formula & system & method & remark & result \\
\hline
tetragonal HfGeO$_4$(001) on a cubic BAs(100) substrate & - & r²SCAN+rVV10 & - & work of separation per unit area 1.24 J/m2; smallest cross-interface atomic separation 1.50 angstrom; interface dipole -1.43 eV \\
crystalline Zr$_3$Ti/a-HfO$_2$, with 4.5 interfacial O atoms per nm² & - & r²SCAN & a learned potential made the glass; this method failed its lab check & effective work function (EWF) 3.450 eV \\
Fm-3m Ni(111) on R-3c Ga2O3(0001) & - & r²SCAN+rVV10 & this method failed a lab check: work of separation & work of separation per unit area 1.43 J/m2 \\
largely disordered PbZr on amorphous HfO2 with 2 O/nm² between them & - & r²SCAN & a learned potential made the glass & metal work function after separation from the dielectric 4.028 eV; unrelaxed work of adhesion 2.634 J/m2 \\
cubic TiW(100) [bcc (100)] on a tetragonal Sr$_4$As$_2$O(001) substrate & - & r²SCAN+rVV10 & this method failed a lab check: work of separation & work of separation per unit area 1.16 J/m2 \\
a-Zr$_{0.7}$Al$_{0.3}$O$_{1.35}$N$_{0.34}$/GaN interface & - & r²SCAN with hybrid band edges & a learned potential made the glass; this method failed a lab check: barrier for electrons & conduction-band offset ΔE$_c$ (Zr$_{0.7}$Al$_{0.3}$O$_{1.35}$N$_{0.34}$ relative to GaN) 1.113 eV \\
rhombohedral IrF$_3$(01$\bar{1}$2) on a monoclinic TaON(100) substrate & - & r²SCAN+rVV10 & - & work of separation per unit area 1.96 J/m2; smallest cross-interface atomic separation 2.02 angstrom; interface dipole 1.39 eV \\
orthorhombic CaH$_2$(100) on a hexagonal CdS(11$\bar{2}$0) substrate & - & r²SCAN+rVV10 & - & work of separation per unit area 0.78 J/m2; smallest cross-interface atomic separation 1.84 angstrom; interface dipole -0.82 eV \\
trigonal Ta$_2$N(11$\bar{2}$$\bar{1}$) on a hexagonal Cr$_2$AlC(0001) substrate & - & r²SCAN+rVV10 & - & work of separation per unit area 4.89 J/m2; smallest cross-interface atomic separation 2.16 angstrom; CPD -0.36 eV \\
orthorhombic CaAg(010) on a trigonal Li$_2$ZrF$_6$(10$\bar{1}$0) substrate & - & r²SCAN+rVV10 & - & smallest cross-interface atomic separation 2.33 angstrom; interface dipole 0.93 eV \\
cubic GaN(110) on a rhombohedral TlSbTe$_2$(10$\bar{1}$4) substrate & - & r²SCAN+rVV10 & - & work of separation per unit area 1.05 J/m2; smallest cross-interface atomic separation 2.25 angstrom; interface dipole 0.56 eV \\
tetragonal CaWO$_4$(112) on a GaSe(0001) (P$\bar{6}$m2) substrate & - & r²SCAN+rVV10 & - & work of separation per unit area 0.28 J/m2; smallest cross-interface atomic separation 2.91 angstrom; interface dipole 0.03 eV \\
nitrogen replacing silicon at the interface between Er$_3$Si$_5$(11$\bar{2}$1) and Si(001) & 1.69×10¹⁴ per cm² & r²SCAN & another sort of site lies lower; a lone dopant may differ; an idealized interface; this method failed its lab check & energy difference, interfacial interstitial minus principal interface site -0.90 eV; site energy when replacing silicon in the second atomic layer of Er$_3$Si$_5$, with the main interface site taken as zero 0.59 eV; site preference energy for Si substitution in the interface, measured from the main interface site 0.00 eV; substitutional impurity energy on the silicon site in the bulk region of Er$_3$Si$_5$, referenced to the principal interface site 0.81 eV; E$_{rel}$ of an interstitial in the Er$_3$Si$_5$ interior vs. the main interface site 0.48 eV \\
tetragonal InGaSb$_2$(112) [zincblende (110)]/tetragonal CdZnTe$_2$(112) [zincblende (110)] stack, fit 2 & - & HSE & not checked against measurements & barrier height for holes going from InGaSb$_2$ to CdZnTe$_2$ 0.79 eV; barrier height for electrons going from CdZnTe$_2$ to InGaSb$_2$ -0.63 eV \\
hexagonal Ti$_2$AlN(10$\bar{1}$0) on a rhombohedral MgCN$_2$(01$\bar{1}$2) substrate & - & r²SCAN+rVV10 & this method failed a lab check: work of separation & work of separation per unit area 0.53 J/m2 \\
tetragonal GeO$_2$(110)/cubic CdS(110) stack & - & r²SCAN+rVV10 with HSE06 band edges & - & barrier height for holes going from GeO$_2$ to CdS -2.24 eV; barrier height for electrons going from CdS to GeO$_2$ -0.60 eV \\
In$_{0.0625}$Ga$_{0.9375}$As$_{0.6875}$Sb$_{0.3125}$/In$_x$Al$_{1-x}$As (x = 0.625) heterojunction, strained to InP (001) & - & HSE06+SOC & - & barrier height for electrons going from In$_{0.0625}$Ga$_{0.9375}$As$_{0.6875}$Sb$_{0.3125}$ to In$_{0.625}$Al$_{0.375}$As 0.052 eV; barrier height for holes going from In$_{0.0625}$Ga$_{0.9375}$As$_{0.6875}$Sb$_{0.3125}$ to In$_{0.625}$Al$_{0.375}$As 0.492 eV; theoretical energy gap of In$_{0.0625}$Ga$_{0.9375}$As$_{0.6875}$Sb$_{0.3125}$ 0.605 eV; theoretical energy gap of In$_{0.625}$Al$_{0.375}$As 1.149 eV \\
Si→Ga substitution at the CoSi$_2$/Si(111) interface (type A) & 1.95×10¹⁴ per cm² & HSE & the contact is strongly strained; an idealized interface; the same calculation in r2SCAN failed its lab check & substitutional impurity energy in the bulk of the silicon, referenced to the principal interfacial site 0.85 eV; energy change on moving the impurity from the main interface site to a substitutional site in the third atomic layer of Si 0.39 eV; solute energy relative to the main interface site (Si site, second atomic layer on the Si side) 0.00 eV; energy change on moving the impurity from the main interface site to a substitutional site in the first silicon atomic layer 0.02 eV; substitutional impurity energy on the silicon site in the bulk region of CoSi$_2$, referenced to the principal interface site 0.60 eV \\
largely disordered Mg/a-ZrO$_2$, with 4.5 interfacial O atoms per nm² & - & r²SCAN with HSE06 band edges & a learned potential made the glass; doubtful & p-SBH 4.464 eV \\
cubic RuAl(100) on a cubic Si(100) substrate & - & r²SCAN+rVV10 & this method failed a lab check: work of separation & work of separation per unit area 6.07 J/m2 \\
monoclinic SrBiO$_3$(10$\bar{1}$) contacted by tetragonal TaAs(101) & - & r²SCAN+rVV10 with HSE06 band edges & this method failed a lab check: a barrier's change between two metals on one substrate & n-SBH -0.02 eV; p-SBH 1.11 eV \\
MgAu/3C-SiC(001) & - & r²SCAN & - & interfacial energy γ 1.71 J/m2 \\
cubic HoAs(100) on a hexagonal Ti$_2$InN(10$\bar{1}$1) substrate & - & r²SCAN+rVV10 & - & work of separation per unit area 1.22 J/m2; smallest cross-interface atomic separation 2.61 angstrom; CPD 0.11 eV \\
O as an interstitial at the interface of NiSi(100) on Si(111) & 1.3×10¹⁴ per cm² & HSE & another sort of site lies lower; the contact is strongly strained; an idealized interface; the same calculation in r2SCAN failed its lab check & impurity energy at the interface relative to the Si interior -0.36 eV; interface segregation energy with respect to a bulk-like site in NiSi -2.79 eV; impurity energy in bulk NiSi relative to bulk silicon 2.43 eV \\